[r²SCAN+rVV10] 6-atom Re cluster on a free-standing MoS2 monolayer with 1/16 of the top-layer S atoms removed, lowest-energy structure lying parallel to the surface (remark: the flat form isn't level): shortest intracluster Re–Re distance = 2.34 Å, shortest adsorbate–S(surface) distance = 2.34 Å, sum of the Bader charges of the cluster atoms = 1.41 e, μ_spin(cluster), Hirshfeld = 1.5 Bohr magnetons, binding energy of the cluster to the surface, relative to the free cluster in the same frozen geometry (positive if bound) = 9.33 eV
[PBEsol on HSE06 geometries] bixbyite In2O3 [Ia-3], vanadium at the In position, charge 0, spin 1, on the In site with 6 O at a mean 2.19 Å, about C2 symmetry, nucleus: In with 6 O at 2.14 to 2.23 Å, 3.33 Å from the atom with the most spin, mean of 2 alike: atomic spin population (Voronoi partitioning) = 0.004 electrons
[PBEsol on rescaled r²SCAN geometries] Cu [Fm-3m], Mn-Ti pair (Mn on Cu's site and Ti on Cu's site), supercell size: 108 sites (remark: the same calculation in r2SCAN missed its lab check on indium's pairs in Cu and Ag): Eb of the most stable configuration found (Eb > 0 for attraction) = 0.044 eV
[TASK] As on Ga's site near the interface of Al2O3 on As-terminated In0.5Ga0.5As(001), 5.4 Å into the In0.5Ga0.5As from interface 2, the lower As-terminated (001) face of In0.5Ga0.5As against Al2O3, at a site bonded to 4 As (remark: one site in one model; the same calculation in HSE06 missed its lab check): disproportionation energy U_eff for 2 D^q → D^(q+1) + D^(q−1), q = +1 = 0.30 eV, disproportionation energy U_eff for 2 D^q → D^(q+1) + D^(q−1), q = 0 = 0.78 eV
[r²SCAN (VASP)] Au [Fm-3m], Au vacancy at the coherent twin boundary on (111), relative to its site in the bulk (remark: not checked against measurements): relative energy of the site with local hexagonal stacking at a distance of 0.0 Å from the middle of the fault = 0.037 eV, E_seg (cubic stacking, 2.4 Å from the fault midplane) = 0.019 eV, E_seg (cubic stacking, 4.8 Å from the fault midplane) = 0.004 eV
[hybrid DFT (HSE06)] monoclinic ZrO2 [P21/c], Cl on O's site, on the O site with 3 Zr neighbours at a mean 2.09 Å, net spin 0 μB at charge +1 and 1 μB at charge 0 (remark: from an extrapolated curve; such barriers missed their lab check, and real ones can be far lower): classical electron trapping barrier from configuration-coordinate potential energy curves, defect charge +1 before capture = 0.04 eV, Marcus-theory energy barrier to electron capture, initial charge +1 = 0.05 eV
[LAK ΔSCF on r²SCAN geometries] amorphous multicomponent oxide with In, Ga and Zn cations in a mole ratio of 1:3:6, O atom (neighbours Zn at 1.92 Å (which has 4 O), Zn at 1.92 Å (4 O), Zn at 1.96 Å (4 O), In at 2.15 Å (6 O); 2.64 Å from the defect) at an O vacancy (charge +2; the missing O was bonded to 1 Ga and 2 Zn; nearest metals Zn at 2.3 Å, Zn at 2.4 Å, Ga at 2.5 Å, Zn at 2.9 Å and Ga at 3.0 Å) (remark: not checked against measurements; a learned potential made the glass; without the cell's charged background, about 0.2 eV higher per unit of positive charge): O 1s core-level binding energy shift relative to the O average in the defect-free film = 0.16 eV
[binary-encounter-Bethe (BEB) theory on G0W0 levels//ωB97X-D3(BJ)] gaseous In(OH2), name: aquaindium (remark: this method missed its lab check): peak total electron-impact ionisation cross-section = 8.53 Å²
[LAK on r²SCAN geometries] amorphous In-Zn oxide (In:Zn = 1:2), Zn atom (bonded to 3 O; to 4 O without the defect; 1.63 Å from the defect) at an O vacancy (charge 0; the missing O was bonded to 2 In and 1 Zn; nearest metals Zn at 1.6 Å, In at 1.7 Å, In at 1.8 Å, In at 3.3 Å and Zn at 3.6 Å) (remark: such values missed their lab check; a learned potential made the glass): ⁶⁷Zn quadrupole coupling C_Q (eQV_zz/h) = -9.9 MHz
[RPBE] Si DB backed by three Si atoms near the Si(001)/SiO2 interface, interface model 3, 0.8 Å into the Si from interface 2, total charge 0, reaction: Si• + H2O → Si-OH + H (remark: one path at one site in one model; the bonds that change differ from those named; the released atom ends up bonded, not free; an end point may not be fully relaxed; the path dips below its end; the reactants have a lower arrangement; the products have a lower arrangement; not checked against measurements): reaction energy ΔEr (EFS − EIS) = 0.19 eV
[HISS] baddeleyite-type HfO2, Cu_i-La_Hf, M_tot = 0 μ_B at q = +2, M_tot = 1 μ_B at q = +1, metastable state at q = +1 (remark: the host also self-traps holes; such values missed their lab check): Eem^vert (h⁺ capture, initial q = +1) = 0.14 eV, Franck-Condon photoionization energy for hole release from charge +2 = 2.50 eV
[HSE06 on r²SCAN+rVV10 geometries] wurtzite AlN with 4.17% B and 4.17% Lu on the cation sublattice, stress-free, one Al44B2Lu2N48 SQS, homogeneous ferroelectric reversal along the path through the layered-hexagonal nonpolar reference (remark: not checked against measurements): polarization switching barrier = 253.0 meV per formula unit
[RPBE ΔSCF on r²SCAN+rVV10 geometries] clean (110)-oriented RuAl surface, Ni atom (bonded to 4 C, and to 2 Al and 2 Ru of the surface) of intact adsorbed NiCp2, θ = 1.00 nm⁻² (remark: its lab check passed, but had no case like this; partly dissociated, with a bond stretched by over 18%; its calibration, in a metal, may not carry over; less sure for a transition metal in a compound): Ni 2p3/2 BE (vs. EF, one-point calibration to experiment) = 852.49 eV
[DFT (r2SCAN)] amorphous InGaZnO4 (a-InGaZnO4), Ga atom (bonded to 4 O; 3.79 Å from the defect) at an O vacancy with one H 3.5 Å away (charge -1; as H on metal; the missing O was bonded to 3 In and 1 Zn; the metals nearest to the vacant site are Zn at 1.5 Å, Zn at 1.7 Å, Zn at 1.8 Å, Zn at 2.4 Å and Zn at 3.2 Å) (remark: such values missed their lab check; a learned potential made the glass; metals trap two of the electrons, and in HSE06 such forms are almost never as stable as charge +1; includes a lasting rearrangement of the glass): ⁷¹Ga quadrupolar coupling constant C_Q = 10.7 MHz, η (EFG) = 0.84
[transition-state theory on rev-vdW-DF2 on r²SCAN+rVV10 geometries] one Ar atom on freestanding graphene with an SW defect (remark: not checked against measurements; bonds of the sheet break open; rough, by a factor of ten or more; no tunnelling): log₁₀ of the per-pore translocation rate in s⁻¹ from gas at 25 °C and 1 bar = -225.7, log₁₀ of the per-pore translocation rate in s⁻¹ from gas at 400 °C and 1 bar = -96.9
[r²SCAN+rVV10 on rescaled r²SCAN geometries] HfB2 [P6/mmm], C_i defect, lowest-energy site, C coordinated by 2 B, C from CH4 with H2 released (remark: not checked against measurements): solution energy without ZPE correction = 6.57 eV, energy of dissolution (r2SCAN ZPVE included) = 6.06 eV
[rev-vdW-DF2] Ru(Me-amd)2(CO)2 adsorbed on Ru(0001) precovered with 4.4 C2H5 per nm², 1.59 nm² cell, Me-amd: N,N'-dimethylacetamidinate (remark: the layer rearranges into a higher form than its reference, and a lower one may exist; the search may have missed a lower arrangement of the layer): shortest adsorbate-surface Ru-Ru bond length = 2.78 Å, closest N(ads)–Ru(surf) contact = 2.24 Å, closest C(ads)–Ru(surf) contact = 2.04 Å, closest O(ads)–Ru(surf) contact = 2.14 Å, maximum Ru–N bond distance in the adsorbate = 2.23 Å, maximum C–N bond distance in the adsorbate = 1.48 Å
[hybrid DFT (HSE06)] O interstitial defect near the interface between SiO2 and the underlying Si3N4, z = 1.4 Å into a-Si3N4 (z = 0 at interface 2), nearest bonded atoms 2 Si at q = +2 and 2 Si at q = -2 (remark: one site in one model; its depth differs with its charge; this method missed its lab check): E(0/-2) − EV, with EV of amorphous Si3N4 = 1.48 eV, trap depth below the conduction band of amorphous Si3N4, 0/-2 transition = 2.96 eV, E(0/-2) − EV, with EV of amorphous SiO2 = 3.82 eV, trap depth below the conduction band of amorphous SiO2, 0/-2 transition = 3.66 eV
[binary-encounter-Bethe (BEB) theory on G0W0 levels//ωB97X-D3(BJ)] gaseous MoO2Cl2(NHMe2), name: dichloro(dimethylamine)dioxomolybdenum (remark: not checked against measurements): total ionisation cross section σ_ion for 12 eV electrons = 0.380 Å², total ionisation cross section σ_ion for 15 eV electrons = 2.60 Å², total ionisation cross section σ_ion for 20 eV electrons = 7.61 Å², total ionisation cross section σ_ion for 30 eV electrons = 14.8 Å², total ionisation cross section σ_ion for 50 eV electrons = 21.0 Å², total ionisation cross section σ_ion for 70 eV electrons = 22.6 Å²
[RPBE//rev-vdW-DF2] the reaction HCOOH* → COOH* + H* on Mo(110) precovered with 10.7 CO per nm², 1.12 nm² cell (remark: the barrier may be too high, as the path starts above the reactants' lowest state): reverse Ea relative to isolated adsorbed products = 1.02 eV, change in transition-state energy from the clean surface, with both energies relative to the gas = 2.23 eV
[HISS] alpha-quartz SiO2 [P3221], Ge on Si's site next to interstitial Na, net spin 0 μB at charge +1 and 1 μB at charge 0, in a metastable form at charge +1 (remark: one charge is never the lowest (negative U); such values missed their lab check): Franck–Condon relaxation energy in charge state +1 after a vertical transition from charge state 0 = 3.13 eV
[TASK] interstitial oxygen near the interface between amorphous SiO2 and the underlying amorphous InGaZnO4, 1.2 Å into the amorphous InGaZnO4 from interface 1, bonded to 1 In + 1 O at charge +2, bonded to 2 Ga + 1 In at charge -2 (remark: one site in one model; a metastable level in HSE06; the glass itself may hold the carrier; not converged with the cell's size; the same calculation in HSE06 missed its lab check): E(-1/-2) − EV, with EV of amorphous InGaZnO4 = 0.71 eV
[HSE06 on r²SCAN geometries] extra Sn atom in amorphous phosphosilicate with eight Si per P, cell average, taking the minimum-energy configuration from each cell (remark: not checked against measurements; the glass is a bond-switching model): E(+2/0) - E_VBM = 3.51 eV
[rev-vdW-DF2] H–Si(100)(2×1) with one Si–H bond per dimer atom, band of the Hf-O stretch of O bonded to C and Hf (mixed with the O-C stretch of CH3 bonded to O; 2 modes per cell) at the reacting site after the step Si-H* + Hf(OMe)4 → Si-Hf(OMe)3* + MeOH, simulation cell of 1.2 nm² (remark: the product may have lower forms): harmonic band position averaged over modes with intensities as weights = 486 cm^-1